Calculated properties

When BaP [P-62m] is calculated with DFT (PBEsol) (remark: without LO-TO splitting), the highest zone-center phonon is 436 cm⁻¹.

When B19 TiAu [Pmma] (-2% biaxial strain in the (100) plane) is calculated with r2SCAN meta-GGA (remark: without LO-TO splitting), the highest zone-center phonon is 227 cm⁻¹.

When Cs<sub>2</sub>SnTeO<sub>6</sub> [R3] is calculated with DFT (PBEsol) (remark: without LO-TO splitting), the highest zone-center phonon is 641 cm⁻¹.

We ran PET-OMat-S (machine-learned potential) on CaHfSb [P4/nmm] (remark: without LO-TO splitting) and found that its highest zone-center phonon is 189 cm⁻¹.

We ran r2SCAN meta-GGA on In2Ga2N3Sb [R3m] (remark: without LO-TO splitting) and found that its highest zone-center phonon is 620 cm⁻¹.

When Ba<sub>2</sub>AgCuS<sub>4</sub> [C2/m] (in the Sr<sub>2</sub>AgCuS<sub>4</sub> lattice) is calculated with DFT (PBEsol) (remark: without LO-TO splitting), the highest zone-center phonon is 377 cm⁻¹.

We ran r2SCAN+D3(BJ) on WTiS<sub>2</sub>Se<sub>2</sub> [P3m1] (remark: without LO-TO splitting) and found that its highest zone-center phonon is 407 cm⁻¹.

When Si5C3Ge2 [I-4m2] is calculated with r2SCAN meta-GGA (remark: without LO-TO splitting), the highest zone-center phonon is 706 cm⁻¹.